r²SCAN+rVV10 gives Ni(111) with adsorbed SiH2Cl2 and no other surface species or termination layer (coverage 1.20 per nm², reacted: split into SiHCl (on Ni), H (on Ni) and Cl (on Ni), 1 Si-H and 1 Si-Cl bonds opened) a shortest bond from adsorbate Cl to surface Ni of 2.26 Å, a shortest bond from adsorbate Si to surface Ni of 2.15 Å and a shortest bond from adsorbate H to surface Ni of 1.54 Å.